* digallium trisulfide (Ga2S3) in No. 8: DFT-r2SCAN square root of the 1D mean-square displacement of S at 0 K 5.3 pm, square root of the 1D mean-square displacement of S at 300 K 11.1 pm, square root of the 1D mean-square displacement of Ga at 0 K 4.5 pm, square root of the 1D mean-square displacement of Ga at 300 K 10.6 pm
* HfZrC2 in No. 123: PBEsol + SOC maximum phonon energy 85 meV
* Ir3Cu in No. 166: DFT-r2SCAN electron–phonon coupling constant λ 0.31, share of the total EPC constant due to the three lowest-frequency phonon branches 31 %, SC transition temperature (Tc) 0.00 K, anisotropic Tc 0.00 K, electronic specific heat coefficient γ including electron-phonon enhancement 8.3 mJ/(K² mol of formula units), spin-summed Fermi-level DOS 0.67 per eV per atom
* CeSiO4 in I41/amd, at 300 K: DFT-r2SCAN 50% thermal conductivity accumulation frequency at 100 nm grain size 98 cm-1, 90% thermal conductivity accumulation frequency at 100 nm grain size 285 cm-1
* SrCo3(PO4)3 in Imma: r2SCAN+U (remark: without LO-TO splitting) highest Γ-point phonon frequency 1109 cm-1
* Ba6Fe8S15 in I4/m: DFT-r2SCAN calculated lowest direct bandgap 0.42 eV
* BaCeO3 in Pm-3m: DFT-r2SCAN (remark: has imaginary modes; without LO-TO splitting) highest Γ-point phonon frequency 440 cm-1
* RbCuC2 in P42/mmc, holes: r2SCAN + SOC maximum S²σ/τ at 300 K 54 ×10¹⁰ W/(m K² s), maximum S²σ/τ at 600 K 92 ×10¹⁰ W/(m K² s), maximum S²σ/τ at 900 K 110 ×10¹⁰ W/(m K² s)
* Sc2(HPO3)3 in No. 176: DFT-HSE06 clamped-ion dielectric permittivity ε(∞) 2.51, index of refraction (n) 1.58, Δn 0.038, electronic zero-frequency reflectivity R(0) 0.051, electronic dipole polarizability 18.7 Å³ per formula unit
* RuPSe in No. 14: r2SCAN + SOC (remark: The undoped crystal's own electrons and holes change the coefficient by 10 μV/K or more up to 10¹⁹ per cm³ at 600 K and up to 10²⁰ at 900 K, and the second set's often at heavier doping and lower temperature too. Those values hang on the gap, and on giving electrons and holes the same relaxation time. r2SCAN usually makes a gap too narrow. HSE06 gives these bands a gap of 0.81 eV) S (undoped, third-best conducting axis, 300 K) 327 μV/K, S (undoped, third-best conducting axis, 600 K) 159 μV/K, S (undoped, third-best conducting axis, 900 K) 146 μV/K
* La2Zn2SbAsO2 in P4mm, at 300 K: DFT-r2SCAN median heat-carrier speed in the most thermally conductive direction 1.8 km s⁻¹, median τ of heat-carrying phonons along the κ_max direction 9.3 ps
* CdGaSbSe in R3m, at 300 K: r2SCAN+rVV10 median free path of the heat carriers 110 nm, median group velocity of heat-carrying phonons 2.0 km s⁻¹, median lifetime of the phonons responsible for heat conduction 61 ps
* BPSe4 in No. 82, free holes: HSE06 + SOC S at carrier concentration 1e+18 cm⁻³ and T = 300 K 405 μV/K, S at carrier concentration 1e+19 cm⁻³ and T = 300 K 214 μV/K, S at carrier concentration 1e+20 cm⁻³ and T = 300 K 73 μV/K, S at carrier concentration 1e+21 cm⁻³ and T = 300 K 55 μV/K
* Ga2CrSbO8 in No. 65, at a temperature of 300 K: r2SCAN+U lattice thermal conductivity κL 13 W/m·K, lattice contribution to thermal conductivity in the isotopically pure limit 13 W/m·K, lattice thermal conductivity at a grain size of 100 nm 8.6 W/m·K, phononic thermal diffusivity 4.3 mm²/s, heat capacity at constant volume (Cv) 2.97 MJ/(m³ K), heat-capacity-weighted anharmonic linewidth (% of frequency) 2.1
* MgHgS2 in No. 26: DFT-r2SCAN (remark: signs depend on the cell's orientation) SHG tensor component d33 -18.9 pm/V, SHG tensor component d32 9.67 pm/V, SHG tensor component d31 9.15 pm/V
* CaAu in No. 63: PBEsol + SOC electron–phonon coupling constant λ 0.36, share of the total EPC constant due to the three lowest-frequency phonon branches 39 %, SC transition temperature (Tc) 0.00 K, anisotropic Tc 0.00 K, electronic specific heat coefficient γ including electron-phonon enhancement 5.0 mJ/(K² mol of formula units), spin-summed Fermi-level DOS 0.78 per eV per atom
* zinc selenite (ZnSeO3) in No. 14, at a temperature of 600 K: DFT-r2SCAN median heat-carrier speed in the most thermally conductive direction 1.8 km s⁻¹, median τ of heat-carrying phonons along the κ_max direction 3.9 ps
* cobalt arsenide sulfide (CoAsS) in No. 198: DFT-r2SCAN (remark: signs depend on the cell's orientation) piezoelectric strain constant d14 -1.2 pC/N
* Ca3Mn2Si4O14 in No. 15: r2SCAN+U V/N 11.8 Å^3/atom
* HgAsP in No. 156, n-type carriers: r2SCAN + SOC (remark: The undoped crystal's own electrons and holes change the coefficient by 10 μV/K or more up to 10¹⁸ per cm³ at 600 K and up to 10¹⁹ at 900 K, and the second set's often at heavier doping and lower temperature too. Those values hang on the gap, and on giving electrons and holes the same relaxation time. r2SCAN usually makes a gap too narrow. HSE06 gives these bands a gap of 0.61 eV) S at carrier concentration 1e+18 cm⁻³ and T = 300 K -424 μV/K, S at carrier concentration 1e+19 cm⁻³ and T = 300 K -233 μV/K, S at carrier concentration 1e+20 cm⁻³ and T = 300 K -94 μV/K, S at carrier concentration 1e+21 cm⁻³ and T = 300 K -36 μV/K
* AuAl5S8 in F-43m: DFT-r2SCAN (remark: signs depend on the cell's orientation) piezoelectric tensor component e14 -0.13 C/m2
* BaMn2V2O8 in No. 142: r2SCAN+U (remark: without LO-TO splitting) highest Γ-point phonon frequency 893 cm-1
* TiSn3O8 in Immm: DFT-r2SCAN coefficient of thermal expansion (CTE) in the a direction at 300 K 4.9 ppm/K, axial thermal expansivity (1/b)(db/dT) at 300 K 3.3 ppm/K, linear thermal expansion coefficient along the c axis at 300 K 5.0 ppm/K
* cristobalite-type BAsO4 in I-4: DFT-r2SCAN (s11 + s12) at T = 0 K 14.1 1/TPa, compliance coefficient S13 (0 K) -5.52 1/TPa, compliance coefficient S33 (0 K) 12.4 1/TPa